Relaxed structures from a DFT study of these cases:
- a Si vacancy with added H near the interface of HfO2 on Si(001)
- a Si vacancy near the interface of HfO2 on Si(001)

They can include metastable forms and reference structures, such as a clean host or a free molecule. Learned potentials proposed many of the starting structures, and made any amorphous part.

A periodic cell (H5Hf39O90Si103, charge +1), relaxed in r2SCAN:
237
Lattice="10.8885 0 0 0 10.8885 0 -0.3885 -0.5417 31.6355" pbc="T T T"
O 1.378 9.382 0.167
O 1.229 4.175 0.294
Si 7.671 8.405 0.393
Si 0.189 10.492 0.403
Si 5.403 10.74 0.449
Si 2.434 3.09 0.556
Si 7.487 3.198 0.741
Si 5.864 4.987 0.725
Si 0.005 5.207 0.654
Si 2.432 8.242 0.69
Si 1.26 1.332 1.684
Si 9.363 9.494 1.709
Si 6.578 1.365 1.863
Si 9.337 4.046 1.938
Si 4.015 4.122 1.94
Si 6.728 6.813 1.899
Si 3.965 9.523 1.887
Si 1.171 6.772 1.968
Si 8.056 0.007 3.122
Si 2.586 0.038 3.18
Si 10.762 2.626 3.155
Si 5.318 8.147 3.233
Si 10.669 8.174 3.214
Si 5.264 2.685 3.304
Si 2.622 5.47 3.273
Si 8.087 5.496 3.301
Si 1.23 4.041 4.534
Si 1.198 9.546 4.534
Si 6.701 9.542 4.529
Si 3.909 1.338 4.633
Si 9.395 1.33 4.554
Si 6.68 4.094 4.598
Si 3.948 6.832 4.631
Si 9.421 6.824 4.663
Si 5.327 -0.017 5.927
Si 10.74 -0.007 5.935
Si 8.066 2.721 5.934
Si 10.803 5.425 5.938
Si 2.559 8.196 5.94
Si 8.021 8.197 5.943
Si 2.564 2.723 5.957
Si 5.304 5.444 5.962
Si 1.208 1.357 7.301
Si 6.674 1.367 7.285
Si 3.938 4.079 7.319
Si 9.448 4.077 7.309
Si 1.245 6.793 7.322
Si 6.673 6.829 7.292
Si 3.946 9.534 7.296
Si 9.388 9.527 7.311
Si 2.582 0.017 8.647
Si 8.061 5.467 8.609
Si 8.023 0.012 8.662
Si -0.069 2.74 8.71
Si 5.311 2.715 8.666
Si 2.601 5.434 8.707
Si 5.282 8.155 8.66
Si 10.746 8.16 8.664
Si 3.918 1.375 10.038
Si 9.421 1.355 9.996
Si 6.688 4.133 9.955
Si 9.402 6.783 10.022
Si 1.239 9.527 9.996
Si 6.651 9.525 10.004
Si 1.324 4.056 10.147
Si 3.963 6.789 10.058
Si 8.076 2.819 11.298
Si 7.993 8.151 11.345
Si -0.09 0.033 11.36
Si 5.202 -0.038 11.38
Si -0.122 5.426 11.405
Si 5.372 5.442 11.403
Si 2.573 8.159 11.37
Si 2.755 2.725 11.601
Si 6.74 1.338 12.429
Si 9.399 9.511 12.593
Si 1.273 6.764 12.733
Si 1.229 1.362 12.82
Si 9.388 4.101 12.783
Si 6.666 6.818 12.77
Si 3.864 9.485 12.808
Si 4.309 4.092 13.014
Si 7.991 0.063 13.847
Si 10.648 8.083 13.982
Si 2.698 5.427 14.143
Si 7.927 5.369 14.143
Si 5.206 8.09 14.138
Si 2.44 -0.105 14.201
Si -0.138 2.752 14.165
H 4.71 1.757 14.623
Si 6.181 4.028 15.094
Si 6.65 9.603 15.142
Si 9.18 1.407 15.317
Si 9.399 6.715 15.431
Si 1 9.408 15.438
Si 1.302 4.104 15.504
Si 3.8 1.135 15.638
Si 3.859 6.808 15.678
Si 8.069 8.342 16.424
Si 7.341 2.386 16.457
Si 10.234 -0.247 16.57
Si 0.303 5.852 16.73
Si 1.9 7.655 16.702
Si 5.469 -0.071 16.757
Si 2.855 2.931 16.88
Si 5.061 5.196 17.02
O 6.474 1.182 17.199
O 9.11 9.499 17.188
O 6.921 7.644 17.29
H 7.807 3.304 17.54
O 3.987 3.993 17.489
O 10.547 0.408 18.037
O 5.012 9.84 17.994
H 2.07 8.082 18.108
O -0.028 5.373 18.229
O 2.305 2.301 18.277
O 5.744 5.667 18.427
Hf 5.942 7.968 19.016
Hf 9.189 10.206 19.326
O 7.684 8.943 19.39
Hf 0.97 1.37 19.478
O 3.882 7.844 19.56
O 1.642 10.266 19.55
Hf 3.646 9.96 19.733
O 10.545 2.808 19.781
O 8.559 6.114 19.831
O 8.043 0.881 19.853
O 4.299 1.021 19.92
O 5.943 2.967 20.037
Hf 10.092 4.827 19.979
Hf 3.913 3.131 20.233
O 10.077 8.712 20.316
Hf 6.804 4.91 20.419
O 2.451 4.523 20.487
O 5.463 9.684 20.631
O 8.478 3.744 20.651
O 6.485 7.068 20.702
O 10.45 0.349 20.788
Hf 6.219 0.863 20.774
O 4.79 5.025 21.025
O 2.064 1.939 21.076
Hf 3.314 6.585 21.137
Hf 8.342 7.809 21.158
Hf 9.183 1.981 21.384
O 0.324 5.256 21.549
Hf 0.828 9.552 21.49
O 1.501 7.623 21.575
O 2.928 10.036 21.649
O 7.612 9.881 21.868
O 7.285 1.911 22.177
O 4.026 2.853 22.252
Hf 1.636 3.791 22.297
O 4.409 7.638 22.318
O 9.121 6.336 22.41
O 6.88 4.932 22.473
O 5.216 0.443 22.644
O -0.253 2.803 22.558
Hf 3.169 0.841 22.763
Hf 5.671 9.096 22.758
O 3.023 5.411 22.93
O 10.182 8.725 22.869
Hf 0.144 6.749 23.004
Hf 5.009 4.51 23.221
O 7.388 7.943 23.221
O 1.062 -0.255 23.263
O 9.199 0.75 23.397
O 2.013 2.242 23.688
Hf 8.602 9.734 23.709
Hf 7.819 5.99 24.011
Hf 0.182 1.461 24.099
Hf 6.775 1.473 24.096
O 0.851 5.023 24.059
O 1.629 7.713 24.346
O 5.993 3.239 24.392
O 6.66 10.337 24.429
O 3.285 -0.266 24.506
O 5.713 5.979 24.509
O 9.921 6.642 24.837
O 4.948 8.575 24.755
Hf 2.61 5.973 24.949
O 3.657 4.219 25.092
O 8.534 4.408 25.207
Hf 1.645 9.558 25.275
O 0.235 2.845 25.547
O 5.12 1.329 25.587
O 8.861 9.607 25.7
O 0.714 0.384 25.802
O 7.991 1.505 25.761
Hf 10.501 4.789 25.769
O 7.638 7.037 25.829
Hf 4.782 10.264 25.897
Hf 5.662 7.243 26.099
Hf 4.368 2.979 26.419
O 1.398 5.639 26.542
O 3.649 6.811 26.492
Hf 9.396 7.761 26.569
O 0.344 8.687 26.741
Hf 7.785 3.284 26.846
O 3.053 9.465 26.792
O 5.924 4.184 26.892
O 6.226 9.192 27.045
Hf 8.007 -0.135 27.303
Hf 0.472 1.816 27.37
O 2.496 2.687 27.353
O 9.762 3.372 27.361
O 9.88 5.981 27.509
O 4.484 0.324 27.938
O 9.816 0.482 27.872
O 7.091 1.701 28.01
Hf 2.305 6.65 28.111
O 6.11 6.733 28.117
O 8.885 8.886 28.216
O 1.429 0.207 28.557
O 7.814 4.324 28.743
O 3.658 5.289 28.695
Hf -0.076 9.709 28.695
O 4.724 2.952 28.768
Hf 3.12 9.914 28.8
Hf 5.842 4.887 28.879
Hf 10.069 4.616 29.024
O 1.646 8.447 29.003
O 0.517 2.964 29.105
O 6.941 -0.438 29.181
Hf 2.491 3.616 29.166
O 1.18 5.358 29.182
Hf 6.394 8.482 29.176
Hf 5.629 1.163 29.273
O 4.418 8.486 29.29
O 7.516 7.377 30.505
O 10.215 10.231 30.526
O 4.473 0.013 30.686
O 2.792 2.437 30.754
O 5.38 4.872 30.805
H 7.316 2.309 30.904
O 9.779 5.116 30.925
H 2.695 7.017 31.174
O 6.134 9.052 31.614

A periodic cell (H5Hf39O90Si103, charge -2, net moment 1 μB), relaxed in r2SCAN:
237
Lattice="10.8885 0 0 0 10.8885 0 -0.3885 -0.5417 31.6355" pbc="T T T"
O 1.337 9.338 0.148
O 1.196 4.138 0.261
Si 7.641 8.371 0.376
Si 0.166 10.468 0.394
Si 5.365 10.704 0.426
Si 2.41 3.062 0.536
Si 10.873 5.178 0.648
Si 7.45 3.17 0.729
Si 5.833 4.966 0.717
Si 2.399 8.21 0.684
Si 1.241 1.302 1.675
Si 9.331 9.466 1.687
Si 6.545 1.326 1.837
Si 9.31 4.014 1.923
Si 3.98 4.094 1.92
Si 6.702 6.784 1.892
Si 3.935 9.491 1.877
Si 1.147 6.736 1.964
Si 8.021 -0.03 3.11
Si 10.734 2.592 3.147
Si 2.557 0.004 3.178
Si 5.29 8.114 3.23
Si 10.635 8.141 3.199
Si 5.226 2.647 3.276
Si 2.594 5.431 3.27
Si 8.058 5.46 3.296
Si 9.363 1.291 4.545
Si 1.203 4.003 4.534
Si 1.163 9.51 4.524
Si 6.675 9.506 4.531
Si 3.886 1.306 4.627
Si 6.634 4.048 4.573
Si 3.92 6.791 4.627
Si 9.393 6.793 4.657
Si 5.3 -0.051 5.926
Si 10.706 -0.049 5.932
Si 8.012 2.678 5.912
Si 10.77 5.388 5.934
Si 2.527 8.155 5.928
Si 2.539 2.683 5.959
Si 5.277 5.399 5.958
Si 7.997 8.158 5.95
Si 1.172 1.32 7.295
Si 6.65 1.319 7.301
Si 3.911 4.042 7.33
Si 9.38 4.04 7.272
Si 1.215 6.759 7.322
Si 6.642 6.782 7.291
Si 3.917 9.49 7.282
Si 9.359 9.493 7.329
Si 2.557 -0.033 8.631
Si 8.028 5.421 8.617
Si 5.262 8.117 8.647
Si 7.998 -0.038 8.694
Si 5.289 2.675 8.678
Si 10.726 2.693 8.656
Si 2.563 5.404 8.713
Si 10.721 8.117 8.679
Si 3.89 1.304 10.023
Si 9.375 1.35 10.027
Si 6.689 4.075 9.984
Si 9.365 6.744 10.044
Si 1.223 9.489 10.011
Si 6.596 9.475 10.03
Si 1.193 4.017 10.066
Si 3.958 6.755 10.059
Si -0.121 -0.006 11.359
Si 5.268 -0.013 11.399
Si 2.615 2.705 11.437
Si 7.998 2.705 11.371
Si 5.312 5.355 11.4
Si 10.72 5.384 11.43
Si 2.58 8.134 11.385
Si 7.947 8.085 11.376
Si 9.31 9.539 12.607
Si 6.382 1.623 12.669
Si 1.273 6.728 12.741
Si 1.223 1.336 12.798
Si 4.173 3.856 12.804
Si 9.339 4.046 12.822
Si 6.641 6.698 12.817
Si 3.903 9.489 12.795
Si 7.871 0.166 13.758
Si 10.667 8.133 13.938
Si 2.77 5.322 14.062
Si 5.228 8.063 14.142
Si 2.522 -0.061 14.209
Si -0.116 2.719 14.184
Si 7.932 5.305 14.27
H 4.853 1.805 14.679
Si 6.688 9.604 15.123
Si 9.183 1.351 15.291
Si 9.46 6.735 15.38
Si 1.083 9.402 15.405
Si 6.402 3.974 15.512
Si 1.372 4.092 15.511
Si 3.947 6.684 15.649
Si 3.909 1.197 15.672
Si 8.128 8.339 16.392
Si 10.297 -0.269 16.517
Si 1.993 7.615 16.622
Si 7.579 2.343 16.739
Si 0.351 5.866 16.681
Si 5.556 -0.068 16.777
Si 2.978 2.995 16.92
Si 5.236 5.19 17.126
O 9.167 9.496 17.195
O 6.614 1.083 17.338
O 7.003 7.673 17.326
O 4.083 4.021 17.706
O 10.59 0.434 17.997
H 8.289 2.818 17.96
H 2.159 8.055 18.03
O 5.054 9.828 18.021
O -0.01 5.424 18.207
O 2.38 2.369 18.336
O 5.762 5.793 18.596
Hf 5.984 7.988 19.007
Hf 9.215 10.237 19.272
Hf 0.984 1.397 19.424
O 7.71 8.989 19.423
O 1.677 10.304 19.536
O 3.906 7.893 19.595
Hf 3.681 9.991 19.7
O 10.571 2.846 19.779
O 8.071 0.896 19.888
O 4.306 1.071 19.925
Hf 10.11 4.871 19.929
O 8.58 6.177 19.854
O 5.95 3.025 20.043
Hf 3.908 3.187 20.101
O 10.116 8.763 20.28
Hf 6.816 4.987 20.424
O 2.464 4.575 20.472
O 8.489 3.79 20.618
O 5.472 9.761 20.661
O 10.479 0.388 20.768
Hf 6.227 0.942 20.757
O 6.518 7.163 20.781
O 4.801 5.083 21.043
O 2.059 1.972 21.057
Hf 3.33 6.625 21.124
Hf 8.388 7.867 21.168
Hf 9.204 2.031 21.345
O 0.329 5.277 21.529
Hf 0.845 9.592 21.457
O 1.502 7.654 21.573
O 2.933 10.087 21.636
O 7.623 9.894 21.901
O 7.314 1.967 22.171
O 4.009 2.909 22.2
Hf 1.661 3.806 22.254
O 4.397 7.678 22.339
O 9.125 6.348 22.425
O 6.885 4.949 22.488
O 5.247 0.519 22.648
O -0.234 2.826 22.553
Hf 3.206 0.902 22.705
Hf 5.699 9.112 22.729
O 10.157 8.73 22.828
O 3.019 5.44 22.926
Hf 0.149 6.764 22.983
Hf 4.997 4.526 23.187
O 1.035 -0.265 23.275
O 7.407 7.967 23.271
O 9.199 0.781 23.414
O 2.032 2.257 23.672
Hf 8.614 9.76 23.713
Hf 7.817 6.012 24.006
Hf 0.199 1.483 24.074
Hf 6.788 1.496 24.072
O 0.852 5.047 24.054
O 1.628 7.735 24.34
O 5.965 3.244 24.379
O 6.657 10.366 24.43
O 3.299 -0.234 24.475
O 5.706 5.991 24.509
O 9.93 6.663 24.84
O 4.958 8.592 24.752
Hf 2.61 5.997 24.934
O 3.648 4.24 25.084
O 8.538 4.42 25.211
Hf 1.658 9.594 25.237
O 0.24 2.864 25.533
O 5.133 1.346 25.602
O 8.844 9.616 25.709
O 0.727 0.411 25.794
O 7.982 1.516 25.773
Hf 10.509 4.811 25.758
O 7.642 7.031 25.853
Hf 4.785 10.282 25.873
Hf 5.665 7.258 26.086
Hf 4.377 3 26.395
O 1.406 5.659 26.541
O 3.653 6.831 26.486
Hf 9.402 7.775 26.563
O 0.339 8.722 26.717
Hf 7.796 3.287 26.844
O 3.053 9.497 26.771
O 5.937 4.185 26.89
O 6.226 9.204 27.049
Hf 8.001 -0.132 27.309
O 2.504 2.695 27.34
Hf 0.475 1.829 27.35
O 9.772 3.384 27.355
O 9.893 5.997 27.511
O 4.496 0.327 27.939
O 9.817 0.498 27.86
O 7.101 1.706 28.033
Hf 2.329 6.665 28.109
O 6.105 6.733 28.111
O 8.895 8.898 28.216
O 1.434 0.222 28.546
O 7.825 4.331 28.739
O 3.672 5.287 28.677
Hf -0.072 9.722 28.677
O 4.73 2.953 28.766
Hf 3.122 9.931 28.786
Hf 5.854 4.889 28.877
Hf 10.088 4.627 29.017
O 1.639 8.459 28.983
O 0.528 2.975 29.089
O 6.934 -0.444 29.191
Hf 2.503 3.617 29.154
O 1.199 5.366 29.179
O 4.377 8.447 29.243
Hf 6.36 8.479 29.176
Hf 5.632 1.167 29.281
O 7.489 7.351 30.481
O 10.218 10.232 30.51
O 4.434 -0.031 30.649
O 2.778 2.42 30.733
O 5.368 4.864 30.794
H 7.266 2.294 30.881
O 9.775 5.111 30.913
H 2.662 6.993 31.161
O 6.089 9.009 31.568

A periodic cell (H5Hf39O90Si103, charge +1), relaxed in r2SCAN:
237
Lattice="10.8885 0 0 0 10.8885 0 -0.3885 -0.5417 31.6355" pbc="T T T"
O 1.376 9.359 0.15
O 1.249 4.159 0.259
Si 7.678 8.378 0.366
Si 0.196 10.476 0.399
Si 5.4 10.712 0.429
Si 2.45 3.067 0.523
Si 0.027 5.186 0.646
Si 7.497 3.177 0.704
Si 5.869 4.964 0.713
Si 2.436 8.219 0.661
Si 1.281 1.31 1.658
Si 9.37 9.465 1.684
Si 6.596 1.337 1.823
Si 9.354 4.011 1.904
Si 4.026 4.091 1.915
Si 1.192 6.746 1.95
Si 6.744 6.787 1.874
Si 3.974 9.489 1.861
Si 2.601 0.011 3.149
Si 8.068 -0.021 3.091
Si 10.779 2.596 3.123
Si 2.642 5.44 3.248
Si 5.334 8.117 3.204
Si 10.681 8.146 3.184
Si 5.286 2.656 3.267
Si 8.108 5.465 3.263
Si 9.415 1.298 4.52
Si 1.249 4.009 4.499
Si 1.212 9.519 4.497
Si 6.718 9.51 4.498
Si 3.938 1.306 4.589
Si 6.698 4.068 4.556
Si 3.969 6.801 4.6
Si 9.437 6.79 4.625
Si 5.344 -0.049 5.886
Si 10.761 -0.038 5.9
Si 2.598 2.69 5.907
Si 8.079 2.69 5.886
Si -0.072 5.39 5.893
Si 5.337 5.424 5.927
Si 2.578 8.167 5.896
Si 8.042 8.16 5.905
Si 1.252 1.323 7.245
Si 6.697 1.329 7.239
Si 3.972 4.048 7.266
Si 9.457 4.043 7.256
Si 1.257 6.763 7.266
Si 6.692 6.81 7.272
Si 3.966 9.503 7.253
Si 9.403 9.492 7.268
Si 2.611 -0.025 8.608
Si 8.038 -0.034 8.611
Si -0.043 2.697 8.619
Si 5.338 2.679 8.612
Si 2.627 5.41 8.628
Si 8.081 5.43 8.572
Si 10.768 8.127 8.612
Si 5.312 8.158 8.633
Si 9.469 1.308 9.898
Si 6.726 4.071 9.915
Si 3.956 1.33 9.989
Si 1.329 4.03 10.032
Si 3.965 6.779 9.984
Si 9.419 6.763 9.975
Si 1.261 9.483 9.957
Si 6.643 9.544 10.01
Si 8.173 2.731 11.187
Si -0.091 -0.031 11.299
Si -0.053 5.42 11.312
Si 5.354 5.403 11.291
Si 2.602 8.14 11.341
Si 7.99 8.116 11.293
Si 5.273 0.026 11.415
Si 2.708 2.672 11.461
Si 6.749 1.521 12.554
Si 9.472 4.062 12.626
Si 9.402 9.456 12.566
Si 1.233 1.305 12.739
Si 1.292 6.741 12.709
Si 6.647 6.755 12.682
Si 4.149 4.071 12.816
Si 3.896 9.482 12.772
Si 7.999 0.015 13.789
Si 7.9 5.197 13.936
Si 10.597 7.987 13.945
Si 6.176 3.353 14.04
Si -0.081 2.745 14.072
Si 2.701 5.387 14.099
Si 5.215 8.03 14.086
Si 2.401 -0.168 14.154
H 4.604 1.694 14.616
Si 6.645 9.541 15.109
Si 9.298 1.355 15.241
Si 9.298 6.593 15.385
Si 0.974 9.319 15.395
Si 1.318 4.079 15.482
Si 3.691 1.082 15.648
Si 3.915 6.713 15.648
Si 7.145 2.114 15.822
Si 8.024 8.272 16.44
H 6.318 4.675 16.583
Si 10.235 10.565 16.577
Si 5.388 -0.146 16.684
Si 0.253 5.806 16.689
Si 1.912 7.572 16.659
O 6.458 1.166 16.947
Si 2.873 2.945 16.89
Si 5.102 5.255 17.229
O 9.091 9.445 17.175
O 6.878 7.625 17.351
O 4.06 3.964 17.479
O 10.532 0.384 18.02
O 5.004 9.864 18.004
H 2.091 8 18.065
O -0.088 5.353 18.197
O 2.285 2.349 18.284
O 5.547 5.832 18.682
Hf 5.917 8.006 19.104
Hf 9.168 10.234 19.328
O 7.682 8.964 19.412
Hf 0.951 1.412 19.48
O 1.629 10.311 19.543
O 3.84 7.923 19.612
Hf 3.623 10.015 19.746
O 10.51 2.837 19.774
O 8.013 0.91 19.855
O 4.308 1.073 19.928
O 8.516 6.153 19.85
Hf 10.054 4.863 19.978
O 5.938 3.046 20.052
Hf 3.919 3.174 20.278
O 10.083 8.749 20.301
O 2.461 4.571 20.497
Hf 6.788 4.969 20.522
O 5.453 9.727 20.641
O 8.462 3.783 20.68
O 10.429 0.384 20.784
Hf 6.205 0.887 20.802
O 6.481 7.154 20.824
O 2.047 1.982 21.073
O 4.782 5.065 21.142
Hf 3.294 6.625 21.169
Hf 8.361 7.869 21.202
Hf 9.163 2.012 21.395
O 0.308 5.289 21.537
Hf 0.809 9.586 21.491
O 1.481 7.657 21.593
O 2.902 10.084 21.65
O 7.612 9.905 21.878
O 7.264 1.942 22.199
O 4.019 2.868 22.283
Hf 1.612 3.826 22.301
O 9.102 6.351 22.423
O 4.363 7.691 22.361
O 6.88 4.924 22.549
O -0.269 2.835 22.558
O 5.199 0.455 22.665
Hf 3.153 0.865 22.788
O 10.145 8.743 22.843
Hf 5.676 9.108 22.775
O 2.984 5.445 22.954
Hf 0.124 6.774 23.012
O 1.034 -0.228 23.271
Hf 4.975 4.543 23.275
O 7.404 7.986 23.275
O 9.188 0.788 23.4
O 1.991 2.278 23.69
Hf 8.595 9.774 23.737
Hf 7.815 6.025 24.046
Hf 0.165 1.494 24.108
Hf 6.759 1.5 24.123
O 0.821 5.053 24.067
O 1.598 7.749 24.357
O 6.667 10.369 24.434
O 3.263 -0.233 24.525
O 5.941 3.253 24.451
O 5.704 6.021 24.528
O 9.903 6.676 24.849
O 4.947 8.615 24.77
Hf 2.582 6.018 24.968
O 3.639 4.269 25.108
O 8.525 4.433 25.227
Hf 1.627 9.587 25.298
O 5.116 1.336 25.617
O 0.227 2.877 25.554
O 8.859 9.634 25.718
O 0.692 0.412 25.806
O 7.987 1.534 25.772
Hf 10.492 4.819 25.784
O 7.628 7.058 25.866
Hf 4.754 10.286 25.927
Hf 5.653 7.278 26.119
Hf 4.386 3.017 26.413
O 3.636 6.855 26.498
O 1.385 5.678 26.559
Hf 9.385 7.785 26.593
O 0.332 8.715 26.756
O 3.031 9.5 26.812
Hf 7.787 3.309 26.869
O 5.935 4.224 26.9
O 6.215 9.221 27.06
Hf 7.999 -0.111 27.324
O 2.5 2.714 27.344
Hf 0.472 1.844 27.377
O 9.765 3.399 27.374
O 9.873 6.008 27.525
O 9.806 0.517 27.883
O 4.475 0.338 27.962
O 7.078 1.721 28.021
Hf 2.316 6.688 28.135
O 6.103 6.759 28.126
O 8.875 8.92 28.229
O 1.423 0.237 28.56
O 3.665 5.312 28.69
Hf -0.08 9.74 28.699
O 4.727 2.975 28.75
O 7.816 4.343 28.757
Hf 3.113 9.944 28.84
Hf 5.848 4.915 28.885
Hf 10.083 4.643 29.035
O 1.633 8.479 29.018
O 0.527 2.991 29.105
O 6.928 -0.414 29.198
Hf 2.504 3.637 29.157
O 1.188 5.385 29.19
Hf 6.372 8.504 29.192
Hf 5.62 1.189 29.289
O 4.386 8.471 29.266
O 7.516 7.359 30.473
O 10.215 10.242 30.53
O 4.444 -0.018 30.669
O 2.812 2.421 30.721
O 5.362 4.868 30.801
H 7.316 2.299 30.862
O 9.788 5.126 30.933
H 2.693 7 31.138
O 6.128 9.022 31.57

A periodic cell (H5Hf39O90Si103, charge +1), relaxed in r2SCAN:
237
Lattice="10.8885 0 0 0 10.8885 0 -0.3885 -0.5417 31.6355" pbc="T T T"
O 1.258 9.301 0.167
O 1.142 4.106 0.285
Si 7.604 8.359 0.417
Si 0.122 10.467 0.399
Si 5.316 10.68 0.424
Si 2.374 3.054 0.549
Si 10.833 5.166 0.649
Si 5.78 4.952 0.746
Si 2.333 8.186 0.701
Si 7.385 3.15 0.764
Si 1.191 1.294 1.684
Si 9.278 9.473 1.707
Si 6.465 1.308 1.86
Si 9.251 4.014 1.922
Si 6.638 6.777 1.917
Si 3.869 9.481 1.878
Si 3.917 4.089 1.953
Si 1.081 6.72 1.989
Si 7.944 -0.044 3.127
Si 10.664 2.582 3.145
Si 2.489 -0.01 3.183
Si 5.213 8.103 3.238
Si 10.563 8.13 3.215
Si 5.143 2.627 3.307
Si 2.518 5.416 3.297
Si 7.989 5.445 3.308
Si 9.28 1.293 4.545
Si 1.111 3.992 4.548
Si 1.089 9.504 4.532
Si 6.588 9.493 4.545
Si 6.557 4.041 4.585
Si 3.84 6.787 4.638
Si 3.789 1.284 4.656
Si 9.308 6.787 4.673
Si 5.204 -0.08 5.947
Si 10.616 -0.054 5.928
Si 7.925 2.667 5.922
Si 2.441 8.145 5.935
Si 2.429 2.668 5.978
Si 5.191 5.392 5.965
Si 10.674 5.374 5.952
Si 7.9 8.143 5.967
Si 1.048 1.314 7.318
Si 6.544 1.316 7.295
Si 3.814 4.032 7.321
Si 9.27 4.036 7.296
Si 1.121 6.756 7.32
Si 6.546 6.767 7.317
Si 3.823 9.454 7.313
Si 9.264 9.494 7.321
Si 2.445 -0.049 8.623
Si 7.886 -0.037 8.679
Si 5.18 2.669 8.675
Si 10.584 2.684 8.698
Si 2.472 5.395 8.699
Si 7.912 5.405 8.656
Si 5.159 8.07 8.703
Si 10.616 8.112 8.666
Si 3.774 1.301 10.001
Si 1.077 4.049 10.043
Si 6.541 4.062 10.022
Si 9.261 6.751 10.038
Si 1.105 9.484 9.99
Si 6.522 9.47 10.022
Si 9.193 1.345 10.067
Si 3.843 6.682 10.118
Si 10.615 -0.026 11.324
Si 5.107 -0.068 11.367
Si 2.417 2.645 11.389
Si 10.625 5.408 11.426
Si 2.459 8.12 11.358
Si 7.844 8.078 11.385
Si 7.82 2.743 11.462
Si 5.195 5.262 11.534
Si 9.253 9.489 12.607
Si 1.041 1.312 12.743
Si 6.32 1.387 12.727
Si 1.157 6.769 12.736
Si 9.257 4.081 12.819
Si 6.527 6.731 12.84
Si 3.771 9.461 12.755
Si 3.793 3.803 12.9
Si 7.871 0.081 13.837
Si 10.687 8.241 14.005
Si 2.533 0.09 14.082
Si 2.591 5.422 14.137
Si 10.679 2.752 14.156
Si 8.004 5.503 14.228
Si 5.131 8.121 14.154
Si 4.128 1.789 14.772
H 5.719 3.651 14.808
Si 6.557 9.667 15.17
Si 9.149 1.373 15.293
Si 9.432 6.897 15.447
Si 1.151 9.554 15.433
Si 1.208 4.152 15.502
Si 3.878 6.759 15.671
Si 6.701 4.279 15.753
Si 10.294 -0.202 16.53
Si 5.354 0.342 16.466
Si 8.017 8.455 16.478
Si 2.962 3.044 16.72
Si 0.31 5.961 16.746
Si 1.963 7.715 16.663
Si 7.647 2.404 16.791
O 6.444 1.33 17.216
Si 5.144 5.303 17.191
O 9.142 9.571 17.181
O 6.861 7.781 17.363
O 4.045 4.045 17.511
O 4.348 10.529 17.512
O 2.373 2.153 17.942
O 10.586 0.489 17.987
H 8.366 2.815 18.019
H 2.158 8.106 18.077
O 0.021 5.5 18.259
O 5.707 5.788 18.648
Hf 6.091 7.956 19.215
Hf 9.34 10.22 19.302
Hf 1.088 1.452 19.357
O 7.923 8.857 19.441
O 1.701 10.344 19.441
O 3.992 7.969 19.545
Hf 3.732 10.107 19.464
O -0.239 2.871 19.72
O 8.165 0.859 19.866
O 8.61 6.127 19.859
O 4.377 1.143 19.977
O 6.099 3.039 20.033
Hf 10.174 4.864 19.989
O 5.681 9.85 20.071
Hf 4.083 3.22 20.288
O 10.263 8.739 20.3
O 2.616 4.625 20.477
Hf 6.942 4.943 20.538
O 10.593 0.403 20.736
Hf 6.308 0.891 20.723
O 8.603 3.759 20.715
O 6.63 7.131 20.913
O 2.177 2.077 20.969
Hf 3.411 6.66 21.132
O 4.932 5.08 21.151
Hf 8.532 7.878 21.231
Hf 9.296 1.979 21.383
Hf 0.985 9.605 21.405
O 0.447 5.296 21.532
O 3.036 10.111 21.471
O 1.622 7.657 21.584
O 7.636 9.834 21.908
O 7.388 1.884 22.196
O 4.202 2.841 22.277
Hf 1.741 3.828 22.261
O 4.469 7.779 22.302
O 9.232 6.32 22.425
O -0.129 2.833 22.528
O 5.327 0.323 22.552
O 7.013 4.876 22.572
Hf 3.291 0.807 22.684
O 10.24 8.734 22.827
O 3.13 5.469 22.939
Hf 5.802 9.069 22.917
Hf 0.254 6.773 23.007
O 1.205 -0.239 23.199
Hf 5.098 4.529 23.277
O 9.361 0.751 23.352
O 7.552 7.965 23.359
O 2.145 2.247 23.614
Hf 8.719 9.77 23.734
Hf 0.33 1.484 24.055
Hf 6.835 1.494 24.109
O 0.951 5.042 24.058
Hf 7.939 5.997 24.051
O 1.715 7.726 24.344
O 3.428 -0.331 24.429
O 6.07 3.251 24.495
O 5.817 6.004 24.526
O 6.745 10.372 24.487
O 10.024 6.651 24.847
O 5.089 8.551 24.801
Hf 2.697 5.998 24.966
O 3.739 4.242 25.09
O 8.644 4.407 25.226
Hf 1.747 9.568 25.261
O 0.359 2.856 25.524
O 5.148 1.319 25.569
O 8.076 1.512 25.734
O 8.935 9.59 25.709
O 0.819 0.395 25.758
Hf -0.276 4.79 25.774
O 7.748 6.982 25.913
Hf 4.858 10.261 25.926
Hf 5.78 7.21 26.165
Hf 4.467 2.997 26.407
O 3.744 6.835 26.504
O 1.498 5.659 26.563
Hf 9.51 7.75 26.59
O 0.434 8.714 26.724
Hf 7.873 3.277 26.839
O 3.12 9.499 26.779
O 6.012 4.195 26.928
O 6.299 9.161 27.081
Hf 8.089 -0.172 27.317
Hf 0.561 1.815 27.345
O 2.599 2.679 27.341
O 9.855 3.362 27.344
O 9.988 5.972 27.524
O 9.897 0.485 27.84
O 4.582 0.291 27.945
O 7.152 1.659 27.985
Hf 2.436 6.663 28.15
O 6.197 6.703 28.168
O 8.988 8.892 28.22
O 1.504 0.218 28.546
O 3.765 5.258 28.668
Hf -0.001 9.719 28.706
O 4.816 2.919 28.797
O 7.906 4.276 28.753
Hf 3.182 9.932 28.825
Hf 5.942 4.853 28.924
Hf 10.176 4.601 29.023
O 1.697 8.465 29.014
O 0.612 2.959 29.076
O 7.01 -0.475 29.216
Hf 2.588 3.601 29.162
O 1.293 5.349 29.201
O 4.391 8.38 29.211
Hf 6.38 8.46 29.216
Hf 5.723 1.139 29.286
O 7.487 7.334 30.532
O 10.226 10.264 30.511
O 4.425 -0.079 30.616
O 2.788 2.427 30.772
O 5.36 4.838 30.822
H 7.198 2.268 30.913
O 9.788 5.115 30.898
H 2.603 6.958 31.19
O 6.05 8.988 31.587
